Task: estimate the PBE0-D3(BJ) result for gaseous LaCp3(thf) (thf: tetrahydrofuran).
Answer: shortest La-C distance, centre to ligand 2.816 Å, largest La-C separation between central La and a ligand C 2.874 Å, La-O bond distance, center to ligand 2.631 Å, IAO partial charge of the central La atom 1.10 e and central-atom La charge from Bader charge analysis 1.91 e

Q: What does transition-state theory on rev-vdW-DF2//r2SCAN+rVV10 give for MoO2Cl2 adsorbed on a full inhibitor layer of 1,3-diisopropylimidazol-2-ylidene (bound by IiPr → IiPr*; 0.9 per nm²) on a-Al₂O₃ with an OH site density of 7.2 sites/nm² (1.11 nm² cell) (remark: not checked against measurements; one patch of a glass that a learned potential made; the slab has a lower form; with estimated vibrations)?
A: The Arrhenius activation energy E_a,des for desorption of the intact molecule, T = 400 °C is 1.56 eV, the log10[k_des,mol (s⁻¹)] at 250 °C is 2.4, the log10[k_des,mol (s⁻¹)] at 400 °C is 5.8 and the log10[k_des,mol (s⁻¹)] at 550 °C is 7.9.

Task: estimate the PBEsol + spin-orbit coupling + Landauer transport result for fluorine impurity at the Σ5 (210)[001] symmetric tilt boundary in fcc iridium (substituting for Ir, 3.03 solute atoms per nm²) (remark: the same calculation in r2SCAN missed its lab check on pure metals' clean boundaries; the solute changed the boundary's structure; may not be converged).
Answer: additional specific resistance due to the solute 0.289 fΩ m², resistance-area product 0.787 fΩ m², electron reflection coefficient R (mean) 60.6 % and Landauer conductance per unit area 0.7701 ×10¹⁵ S/m²

Q: What does r2SCAN+rVV10 give for zinc-blende Al₀.₆₇Sc₀.₃₃N co-doped with 2.08% Ca on the cation sublattice and 2.08% O on the anion sublattice (stress-free, one quasi-random Al31Sc16CaN47O cell) (remark: not checked against measurements)?
A: The ΔE vs. wurtzite (B4) is 115.0 meV per formula unit.

Task: estimate the RPBE-D3//r2SCAN+rVV10 result for trisilylamine adsorbed on bare Cu2O(111) (coverage 0.81 per nm², intact) (remark: not checked against measurements; partly dissociated, with a bond stretched by over 18%; the surface is metastable, as it has a lower form; at best metastable, as a reacted form is lower in r2SCAN+rVV10).
Answer: electronic adsorption energy ΔE_ads, exothermic negative -1.80 eV

Q: What does ωB97M-V//ωB97X-D3(BJ) give for the gas-phase dissociation BMe⁺ → B + CH3⁺ (remark: not checked against measurements)?
A: The energy change on dissociation at 0 K is 5.00 eV.

Task: estimate the r²SCAN result for a Ga atom (with a share of the trapped electrons; neighbours O at 1.85, 1.87 and 1.93 Å; nearest metal In at 2.70 Å; 1.64 Å from the defect) at an O vacancy (charge 0; the missing O was bonded to 2 In, 1 Ga and 1 Zn; nearest metals Ga at 1.6 Å, In at 1.8 Å, Zn at 2.3 Å, In at 2.7 Å and In at 3.5 Å) in amorphous multicomponent oxide with In, Ga and Zn cations in a mole ratio of 5:1:6 (remark: such values missed their lab check; a learned potential made the glass; the sign means little, as η is near 1).
Answer: ⁷¹Ga quadrupole coupling constant (C_Q) 14.5 MHz and electric-field-gradient (EFG) asymmetry η 0.88

Q: What does PBEsol give for the 180° wall between polar domains on the (314̄0) plane of wurtzite AlN (an IDB* with a kink every 3½ cells, whose step moves those kinks, at -4% biaxial strain across the polar axis) (remark: not checked against measurements)?
A: The domain wall formation energy (DWE) is 337.9 mJ/m², the domain-wall motion barrier per unit wall area is 209.0 mJ/m² and the polarisation change across the domain wall is 308.6 μC/cm².

Task: estimate the rev-vdW-DF2 result for adsorbed MoO(NH)(OH) on β-phase Mo₂N(001) with a mixed Mo–N termination (remark: this method missed its lab check).
Answer: E_f (vs. Mo(s), NH₃(g), H₂O(g), H₂(g)) -2.38 eV

Q: What does rev-vdW-DF2 give for Br in place of one Sc atom 2.6 Å below the Sc-terminated ScSi(010) surface (axes c < a < b, Br relaxes off the site) (remark: run without spin, though it may be magnetic)?
A: The Br z-coordinate relative to the top atoms of the clean slab (positive towards vacuum) is -3.43 Å, the distance of Br from the ideal lattice position is 0.80 Å, the distance from the bromine atom to its nearest silicon neighbor is 2.42 Å, the distance from the bromine atom to its nearest scandium neighbor is 2.95 Å, the net Bader charge of Br is -0.75 e and the largest atomic displacement in the host lattice is 0.46 Å.

Q: What does ωB97M-V//ωB97X-D3(BJ) give for the gas-phase ion-pair formation e⁻ + GeCl3(Me-amd) → GeCl2(Me-amd)⁺ + Cl⁻ + e⁻ (Me-amd: N,N'-dimethylacetamidinato) (remark: not checked against measurements)?
A: The reaction threshold energy from thermochemistry at 0 K is 5.99 eV.

Q: What does r²SCAN give for O-site Cl in amorphous In-Ga mixed oxide ([In]:[Ga] = 3:1) (at an O site originally bonded to In at 2.15 Å, In at 2.16 Å, In at 2.17 Å, In at 2.21 Å, Fermi level at the conduction band minimum, against ½Cl2 and ½O2) (remark: a learned potential made the glass; not checked against measurements; one site in one model; in a larger cell the conduction band may take its electrons)?
A: The formation energy in charge state -1 is 4.25 eV.

Q: What does r2SCAN ΔSCF on r2SCAN+rVV10 geometries give for an F atom (bonded to Al) of intact adsorbed AlF3 on (101)-oriented α-cristobalite SiO₂ with a single-silanol surface concentration of 4.9 × 10¹⁴ cm⁻² (coverage 0.61 per nm²) (remark: its lab check passed, but had no case like this)?
A: The F 1s binding energy (referenced to the vacuum level of the adsorbate-free surface, calibrated to one measured line) is 691.10 eV.

Q: What does r²SCAN give for the (111) coherent twin boundary in GaSb (F4̄3m) (a rotation twin, with 2×10²⁰ free holes per cm³)?
A: The expansion normal to the fault plane is 0.028 Å.

Q: What does one-shot HSE06 on r2SCAN+rVV10 orbitals and geometries give for an unsupported (001) nanosheet comprising 6 cationic layers of orthorhombic Pca21-ZrO₂ (polar axis c, with 1 × (O replaced by 2 F) on each face per 27 Å² cell, faces named by its polarization as cut) (remark: not checked against measurements; the film left that phase as it relaxed, and what it became depends on the search)?
A: The surface excess energy per unit area, averaged over the top and bottom surfaces and referenced to the crystal and free HF and H₂O at 0 K is -0.299 J/m² and the ΔE vs. bulk m-phase (P21/c) and free HF and H₂O at 0 K is -20.7 meV per cation.

Task: estimate the RPBE//rev-vdW-DF2 result for MoOCl₄* → MoCl₄* + O* on Mo(110) precovered with 10.7 NH/nm² (1.12 nm² cell) (remark: the layer rearranges into a higher form than its reference, and a lower one may exist).
Answer: E_a from the adsorbed reactant 0.81 eV, apparent activation barrier, referenced to the gas-phase reactant -0.34 eV and transition-state energy relative to that on the clean surface, both referenced to the gas phase 3.42 eV

Task: estimate the rev-vdW-DF2 result for the bond-breaking step that turns adsorbed CH₃C(CH)CH₂ into adsorbed CH₂C(CH)CH₂ plus hydrogen adatom on Al/Ir-terminated IrAl(110) (remark: not checked against measurements).
Answer: ΔE_r (each adsorbed species calculated separately) 0.30 eV

Task: estimate the HSE06 result for the complex formed by an O interstitial and Ti incorporated on the Ga sublattice in beta-Ga₂O₃ (in its lowest form at each charge) (remark: the pair may not be bound; not checked against measurements).
Answer: relaxation volume of the defect with charge +2, electron chemical potential at the VBM 9.1 Å³ and V_rel (q = +2, E_F = CBM) 24.0 Å³

Task: estimate the RPBE result for Cu self-diffusion along the coincidence interface of Cu(111) with Ti(0001) (matched at 4:3 surface cells, rotated by 30°, Ti strained by -0.6% and -0.6%) (remark: the same calculation in r2SCAN missed its lab check; an idealized interface; metastable, as the host can rebuild around the defect).
Answer: energy barrier for copper-vacancy migration parallel to [1̄01] 0.17 eV and energy barrier for copper-vacancy migration parallel to [12̄1] 0.17 eV

Task: estimate the scalar-relativistic r2SCAN result for the isolated neutral Cl–Cu diatomic system (lowest electronic state found, the interaction energy over the bare nuclei's repulsion) (remark: not checked against measurements).
Answer: ratio of the interatomic potential to the unscreened nuclear Coulomb repulsion at 0.5 Å 0.0667, ratio of the interatomic potential to the unscreened nuclear Coulomb repulsion at 0.6 Å 0.0440, ratio of the interatomic potential to the unscreened nuclear Coulomb repulsion at 0.7 Å 0.0280, ratio of the interatomic potential to the unscreened nuclear Coulomb repulsion at 0.8 Å 0.0182, ratio of the interatomic potential to the unscreened nuclear Coulomb repulsion at 0.9 Å 0.0122 and ratio of the interatomic potential to the unscreened nuclear Coulomb repulsion at 1 Å 0.00836

Q: What does ωB97M-V//ωB97X-D3(BJ) give for the MnI(CO)₃⁻ + CO channel of dissociative attachment to MnI(CO)₄ in the gas phase (remark: not checked against measurements; the double hybrid and the other functionals disagree)?
A: The reaction threshold energy from thermochemistry at 0 K is -1.01 eV.

Q: What does HSE06 on r2SCAN geometries give for an O atom (bonded to 1 In and 2 Ga; 2.74 Å from the defect) at an O vacancy holding two H (charge +2; as one H on metal and a hydroxyl; the missing O was bonded to 1 In, 2 Ga and 1 Zn; nearest metals Zn at 1.8 Å, In at 2.0 Å, Ga at 2.4 Å, Ga at 2.8 Å and Ga at 3.2 Å) in amorphous In-Ga-Zn oxide (In:Ga:Zn = 1:2:1) (remark: such values missed their lab check; a learned potential made the glass; includes a lasting rearrangement of the glass)?
A: The ¹⁷O quadrupole coupling constant (C_Q) is 5.15 MHz.

Q: What does ωB97X-D3(BJ) give for gaseous AlHMe2 (name: hydridodimethylaluminium (DMAH))?
A: The distance from central Al to ligand H is 1.591 Å, the distance from central Al to ligand C is 1.955 Å, the bond angle ∠(C–Al–C) is 121 degrees, the min ∠C-Al-H is 119 degrees and the largest C–Al–H bond angle is 120 degrees.

Task: estimate the r2SCAN-D4/SMD//B3LYP-D4 result for H₃O⁺-mediated Si–O bond hydrolysis in Si(OH)₂F–OSiH₃ (SiO₂ cluster model) in aqueous solution (1 further explicit water, etchant at 1 mol/L, associative path) (remark: this method missed its lab check; the change with temperature is unreliable; a structure keeps a stray imaginary mode; with so few waters the separated reactants lie too high, so the etchant seems too reactive).
Answer: common logarithm of the transition-state theory (TST) rate per bond per second in 1 molar etchant at 80 °C -0.7 and common logarithm of the transition-state theory (TST) rate per bond per second in 1 molar etchant at 160 °C 0.4